Computed values

Calculations on an O atom (neighbours Ga at 1.80 Å (which has 4 O), Zn at 1.99 Å (4 O), In at 2.16 Å (6 O)) in a-InGaZnO4 (cooling rate 3 K/ps) (defect-free, quenched sample 2, 1 eV broadening, energy scale calibrated to ZnO's measured peak) with r2SCAN with a full core hole (remark: not checked against measurements; a learned potential made the glass) yield an O K-edge XAS peak cross-section (1st of 3 peaks) of 1.17 Mb, a X-ray absorption cross-section σ at the 2nd of 3 O K-edge peaks of 0.82 Mb and an O K-edge absorption cross section at the 3rd of 3 peaks of 0.41 Mb.